Computed values

When cubic Laves phase TiCo2 (under biaxial strain of +3% in the (110) plane) is calculated with PET-MAD-S 1.6 (machine-learned potential) (remark: without LO-TO splitting), the top optical phonon is 376 cm⁻¹.
When PdNi2AgSn2 (Cmmm) (under biaxial strain of +2.4% in the (100) plane) is calculated with DFT (r2SCAN) (remark: without LO-TO splitting), the top optical phonon is 228 cm⁻¹.
When YIrGa5 (P4/mmm) is calculated with DFT-PBEsol (remark: without LO-TO splitting), the top optical phonon is 244 cm⁻¹.
When YZrCu (P4/nmm) is calculated with DFT-PBEsol (remark: without LO-TO splitting), the top optical phonon is 215 cm⁻¹.